Simulation summary

optB88-vdW run on monoclinic K2Cd3SnP4(010) slab (Cm), 4.3 Å thick (remark: doubtful: it includes the strain energy of another functional's geometry) finished: surface energy = 0.54 J/m²
r2SCAN+rVV10 run on B31 NiSi(001) slab, 13.8 Å thick (remark: doubtful: it includes the strain energy of another functional's geometry) finished: surface energy = 2.31 J/m²
r2SCAN+D3(BJ) run on tetragonal Sc5Rh4Sn(110) slab (P4/mmm), 8.9 Å thick (remark: doubtful: it includes the strain energy of another functional's geometry) finished: surface energy = 1.87 J/m²
r2SCAN+rVV10 run on V5CoPt4 (P4/mmm), (110) surface, 5.6 Å film finished: surface energy = 3.12 J/m²
DFT-HSE06 run on Ag2HgSiS3Se (Cm), (010) surface, 11.8 Å film finished: surface energy = 0.27 J/m²
DFT-PBEsol run on hexagonal Sr2Au3Al6(10-10) slab (P-62m), 6.9 Å thick finished: surface energy = 1.05 J/m²
rVV10 run on AuAl (Pnma), (100) surface, 9.3 Å film finished: surface energy = 1.21 J/m²
DFT-PBEsol run on rhombohedral BaAu3Si(11-20) slab (R3m), 13.5 Å thick (remark: doubtful: the cells may differ in a second way, such as a distortion that only some of them made, so their differences needn't come from the stated change) finished: surface energy = 0.85 J/m²
PET-OMat-S (machine-learned potential) run on monoclinic Sc5ZrP6(010) slab (C2/m), 16.7 Å thick finished: surface energy = 1.48 J/m²
DFT-r2SCAN run on rhombohedral Co4Pd(10-11) slab (R-3m), 8.8 Å thick finished: surface energy = 2.13 J/m²
DFT-PBEsol run on trigonal Ca2MgO3(11-20) slab (P-3m1), 8.1 Å thick finished: surface energy = 1.59 J/m²
DFT-PBEsol run on monoclinic VPd2NiGe2(100) slab (P21/m), 6.2 Å thick finished: surface energy = 1.13 J/m²